[r²SCAN+rVV10] iridium cluster containing 4 atoms, supported on cobalt(0001), unreacted adsorbed state (remark: this method missed its lab check; a larger cell may hold a lower, longer shape; rests on an intact structure that is metastable against reacting with the surface): energy of the heaped or upright form less the flat-lying form = 1.55 eV
[r²SCAN+rVV10] single Rh adatom on bare wurtzite ZnO(10-10): distance to the nearest O atom (at its lowest site) = 2.22 Å, height above the clean surface's outermost atom (at its lowest site) = 1.47 Å, Bader charge (at its lowest site) = 0.18 e, magnitude of its Hirshfeld spin moment (at its lowest site) = 1.16 μB
[ωB97M-V//ωB97X-D3(BJ)] reaction Ta(GeH3)Cl4⁺(g, rearranged) → Ta(GeH3)Cl3⁺(g) + Cl(g) (remark: not checked against measurements): dissociation energy at 0 K = 2.98 eV
[ωB97M-V/SMD//B3LYP-D4] the aqueous cleavage of the Si-N bond of Si(NH2)2F-NH2 (a cluster model of silicon nitride) by F⁻, 3 further explicit waters, etchant at 1 mol/L, associative path (remark: this method missed its lab check): Gibbs energy of the reactant complex relative to the separated reactants (25 °C) = 37.0 kJ/mol, Gibbs energy of the first transition state relative to the separated reactants (Si-O forms, 25 °C) = 67.5 kJ/mol, Gibbs energy of the first intermediate relative to the separated reactants (adduct, 25 °C) = 54.8 kJ/mol, Gibbs energy of the second transition state relative to the separated reactants (2 H transfers, 25 °C) = 74.7 kJ/mol, Gibbs energy of the second intermediate relative to the separated reactants (adduct, 25 °C) = -8.1 kJ/mol, Gibbs energy of the third intermediate relative to the separated reactants (adduct, 25 °C) = -3.5 kJ/mol
[PBEsol] Pca21-phase Hf0.5Zr0.5O2 doped with 6.25% La and 3.12% Si (cation-site basis) and containing 1.56% compensating O vacancies (O-site basis), cell and ions relaxed to zero stress, single Zr15Hf14La2SiO63 SQS cell, single-domain state, 1 along the long axis, 3 along P measured from the fluorite phase (remark: not checked against measurements): piezoelectric constant d33 = -1.9 pm/V, piezoelectric constant d31 = -0.7 pm/V, piezoelectric constant d32 = -3.0 pm/V, piezoelectric constant d15 = 1.3 pm/V, piezoelectric constant d24 = 11.2 pm/V, piezoelectric constant d33,f of a clamped film (along c) = -3.27 pm/V
[r²SCAN+rVV10] TiF4 adsorbed on fluorinated α-Al2O3(0001), with 15.3 bridging F per nm², coverage 0.73 per nm², intact (remark: not checked against measurements): adsorption energy (negative if bound) = -0.30 eV
[HSE06] monoclinic (P21/c) HfO2 with Nb on 3.12% of the cation sites and N on 1.56% of the anion sites, stress-free, one quasi-random Hf31NbO63N cell: mean static permittivity (at fixed strain) = 17.5, lowest principal static permittivity (at fixed strain) = 14.4, middle principal static permittivity (at fixed strain) = 18.3, highest principal static permittivity (at fixed strain) = 19.8
[PBEsol] β-Si3N4(0001) with NH2 and NH coverages of 6.0 and 6.0 nm⁻², band of the antisymmetric N-H stretch of weakly hydrogen-bonded NH2 bonded to Si (the lower in wavenumber of 2 such; one mode per cell) at the reacting site after the step Mo(CO)6 → Mo(CO)5* + CO, cell covering 1.5 square nanometres (remark: such values missed their lab check in r2SCAN+rVV10; the product may have lower forms): harmonic wavenumber = 3497 cm-1
[RPBE on rescaled r²SCAN geometries] orthorhombic nickel monosilicide in Pnma, V_Ni–N complex (remark: not checked against measurements): log10 of the vacancies per host atom needed to trap half of the N (100 °C) = -24.8, log10 of the vacancies per host atom needed to trap half of the N (400 °C) = -13.9, log10 of the vacancies per host atom needed to trap half of the N (800 °C) = -8.8
[optB88-vdW//r²SCAN+rVV10] clean tungsten (110) surface, reaction AcOH → OAc* + H* (by O-H scission; AcOH = acetic acid), cell footprint 1.13 nm² (remark: not checked against measurements): reaction energy (from the separated reactants to the adsorbed products) = -2.76 eV
[r²SCAN] cubic carbon in Fd-3m, N_{C}–N_{C} pair, global-minimum configuration found for each charge state: relaxation volume (charge +1, Fermi level at the valence band top) = 1.0 Å³, relaxation volume (charge +1, Fermi level at the conduction band bottom) = 1.9 Å³, slope of the formation energy with tensile biaxial strain in the (001) plane (charge +1, Fermi level at the valence band top) = -52 meV/%, slope of the formation energy with tensile strain under uniaxial stress along [110] (charge +1, Fermi level at the valence band top, minimum over orientations) = -110 meV/%, slope of the formation energy with tensile strain under uniaxial stress along [110] (charge +1, Fermi level at the valence band top, maximum over orientations) = 59 meV/%
[r²SCAN] amorphous In-Ga-Zn oxide (In:Ga:Zn = 10:1:1), O atom (bonded to 3 In and 1 Zn; 3.89 Å from the defect) at an O vacancy holding two H (charge +2; as one H on metal and a hydroxyl; the missing O was bonded to 3 In and 1 Zn; nearest metals In at 1.9 Å, In at 2.3 Å, Zn at 2.6 Å, In at 2.8 Å and In at 3.4 Å) (remark: not checked against measurements; a learned potential made the glass; without the cell's charged background, about 0.2 eV higher per unit of positive charge; with the core hole its sign may differ): initial-state O 1s binding-energy shift (relative to its element's mean in the defect-free film) = -0.36 eV, initial-state O 1s binding-energy shift (relative to the same atom without the defect) = 0.04 eV
[r²SCAN with HSE06 band edges] ferroelectric lithium tantalate, point defect Mo_{i} (remark: a lower state may be missing; a further charge may be stable; the guest may have taken a host atom's site): highest stable charge = 6 e
[RPBE//rev-vdW-DF2] dissociation of adsorbed CH3CHCHCH2 into adsorbed CH2CHCHCH2 and H on Ru(10-11) (remark: not checked against measurements): reaction energy (each species adsorbed separately) = -0.25 eV
[LAK on r²SCAN geometries] amorphous InGaZnO_x (In/Ga/Zn molar ratio 4/1/1), Ga atom (bonded to 4 O; 3.73 Å from the defect) at interstitial H (charge +1; as a hydroxyl; nearest metals Zn at 2.2 Å, Zn at 2.3 Å, In at 2.7 Å, In at 2.7 Å and In at 2.8 Å) (remark: such values missed their lab check; a learned potential made the glass; includes a lasting rearrangement of the glass): quadrupole coupling C_Q of ⁷¹Ga = -15.5 MHz
[r²SCAN+rVV10] Hf0.5Zr0.5O2 (polar orthorhombic Pca2₁) doped with Gd on 6.25% of the cation sublattice and charge-balanced by vacancies on 1.56% of O sites, lattice-matched to the polar phase's (111) plane under +3% biaxial strain, own minimum-energy orientation, cation disorder from a single Hf15Zr15Gd2O63 SQS: effective coordination number of Gd = 6.5, mean bond length of Gd = 2.320 Å, effective coordination number of Hf = 6.5, mean bond length of Hf = 2.141 Å, effective coordination number of Zr = 6.3, mean bond length of Zr = 2.146 Å
[r²SCAN] wurtzite AlN in P63mc, C migration by the vacancy mechanism, path: the lowest for long-range travel within one plane, on N's site, paired with a vacancy of N, charge +2 (remark: a rival form or path lies close; not checked against measurements): migration volume (positive if pressure raises the barrier) = 1.8 Å³, slope of the migration barrier with tensile biaxial strain in the (001) plane = -39 meV/%, slope of the migration barrier with tensile strain under uniaxial stress along [100] (minimum over orientations) = -34 meV/%, slope of the migration barrier with tensile strain under uniaxial stress along [100] (maximum over orientations) = 11 meV/%
[HSE06 ΔSCF on r²SCAN geometries] amorphous ternary oxide containing indium and gallium in a mole ratio of 1 to 2, O atom (of those within 4 Å) whose 1s level changes most at an O vacancy (charge +2) (remark: not checked against measurements; a learned potential made the glass; without the cell's charged background, about 0.2 eV higher per unit of positive charge; some sites include a lasting rearrangement of the glass): core-level O 1s binding-energy shift (relative to its element's mean in the defect-free film, mean over 8 sites) = 0.49 eV, core-level O 1s binding-energy shift (relative to its element's mean in the defect-free film, lowest of 8 sites) = -0.51 eV, core-level O 1s binding-energy shift (relative to its element's mean in the defect-free film, highest of 8 sites) = 1.15 eV, core-level O 1s binding-energy shift (relative to its element's mean in the defect-free film, mean over the 3 sites where it's bonded to 2 In and 2 Ga) = 0.49 eV, core-level O 1s binding-energy shift (relative to its element's mean in the defect-free film, mean over the 3 sites where it's bonded to 1 In and 2 Ga) = 0.60 eV
[rev-vdW-DF2] bare Cu2O(111), ordered monolayer of the phosphonic acid C12H11O3P (R-PO(OH)2 → RPO3H* + H*, R = biphenyl-4-yl, H* on a surface anion), 4.84 molecules per nm², 3 per cell (remark: this kind of calculation missed its lab check; a non-stoichiometric surface may be more stable; not every molecule is bonded to the surface; protons moved, so the layer isn't quite the equation's product; includes a rearrangement of the surface): monolayer thickness (from the uncoated surface's top atom to the molecules', not counting H) = 11.1 Å
[DD-PBE0 on HSE06 geometries] 4H-silicon carbide in P6_3mc, point defect O_{i}, 4H polytype, charge -1, spin 1/2, about Cs symmetry, nucleus: Si with 1 O at 1.63 Å and 3 C at 1.86 to 1.88 Å, with the most spin (remark: this charge is never the stable one; probably depends on the cell's size; the isotropic part lacks core polarization): isotropic ²⁹Si hyperfine coupling a = -108 MHz, axial ²⁹Si hyperfine coupling b (A∥ = a + 2b) = -17.8 MHz
[ωB97M-V//ωB97X-D3(BJ)] gaseous CuCp(N2), name: (cyclopentadienyl)(dinitrogen)copper (remark: a structure keeps a stray imaginary mode): change in the cation's energy on relaxing from the neutral's geometry = -0.13 eV
[r²SCAN-D4//ωB97X-D3(BJ)] intermediate in the gas-phase exchange of ligands between Nb(CH3O)5 and Al(CH3)3 to give Nb(CH3O)4(CH3) and Al(CH3O)(CH3)2, spin multiplicity 1, containing both the breaking and the forming bonds (remark: not checked against measurements): enthalpy at 298 K relative to the separated reactants = -121.8 kJ/mol
[LAK on r²SCAN geometries] amorphous InGaZnO4 of low density (5.24 g/cm³), O atom (bonded to 4 In at 2.10 to 2.36 Å), defect-free, quenched sample 2 (remark: such values missed their lab check; a learned potential made the glass): quadrupole coupling C_Q of ¹⁷O = 3.00 MHz
[PBEsol] rs-AlN with 18.8% Hf and 6.25% charge-compensating vacancies on the cation sites, no applied stress, one SQS realization with cell contents Al36Hf9N48 (remark: not checked against measurements): lattice constant a = 4.177 Å
[LAK on r²SCAN geometries] amorphous InGaZnO_x (In/Ga/Zn molar ratio 5/1/3), Zn atom (bonded to 4 O; 3.66 Å from the defect) at interstitial H (charge +1; as a hydroxyl; nearest metals In at 2.3 Å, In at 2.5 Å, In at 2.6 Å, Ga at 2.6 Å and In at 3.2 Å) (remark: such values missed their lab check; a learned potential made the glass): quadrupole coupling C_Q of ⁶⁷Zn = -24.8 MHz
[ωB97M-V//PBE0-D3(BJ) in PySCF] gas-phase reaction GeCl3(OH) → GeCl3 + OH (remark: not checked against measurements): bond dissociation enthalpy at 298 K = 414.9 kJ/mol
[HSE06-D3(BJ)//r²SCAN+rVV10] α-cristobalite SiO2(101) with 4.9 F per nm², etch step (*O)2SiF2 + CF4(g) → (*O)SiF3 + *OCF3 (CF4 breaking the Si-O back bond; once the site has reacted with 1 HF), 1.63 nm² cell (remark: r2SCAN+rVV10 missed its lab check on barriers): activation barrier (from the adsorbed state) = 3.63 eV, transition-state energy (relative to the separated reactants) = 3.49 eV, reverse barrier = 2.76 eV, overall barrier (largest rise from any state to a later one) = 3.63 eV
[optB88-vdW//rev-vdW-DF2] dissociation of adsorbed CH3CHCHC into adsorbed CH3CCHC and H on Rh(111) (remark: not checked against measurements): reaction energy (each species adsorbed separately) = 0.11 eV
[HSE06] zinc-blende ZnTe, point defect Ti_{Zn} (remark: this method missed its lab check on levels): zero phonon line (electron capture at charge +1) = 1.68 eV, relaxation energy (electron capture at charge +1) = 0.21 eV, mean phonon energy (electron capture at charge +1) = 20 meV, lower bound on the Huang Rhys factor (electron capture at charge +1) = 10.4, classical barrier to nonradiative capture (electron capture at charge +1) = 2.54 eV, emission peak if radiative (electron capture at charge +1) = 1.47 eV
[LDA] P42/nmc-phase Hf0.5Zr0.5O2 whose cation sites are 6.25% Ga and whose O sites are 1.56% vacant, the vacancies compensating the dopant, lattice-matched to the polar phase's (001) plane under -1% biaxial strain, own minimum-energy orientation, cation disorder from a single Hf15Zr15Ga2O63 SQS (remark: the same calculation in r2SCAN+rVV10 missed its lab check): energy relative to the polar Pca21 film = 0.5 meV per formula unit
[PBE0-D3(BJ)//ωB97X-D3(BJ)] electron-induced heterolytic cleavage HOCO → C(OH)⁺ + O⁻ in the gas phase, parent molecule: hydroxyformyl radical (remark: not checked against measurements): thermochemical threshold energy at 0 K = 13.49 eV
[RPBE//r²SCAN+rVV10] H-covered Si(001)-2×1, with its top layer of Ge, reaction H* + H* → H2(g) (recombinative desorption; both atoms leave one Ge atom) with both atoms from the first of two neighbouring top atoms that aren't dimerised (GeH-H and GeH-H), 2.36 nm² cell (remark: not checked against measurements; includes a rearrangement after desorption): desorption energy of the gaseous product = -0.49 eV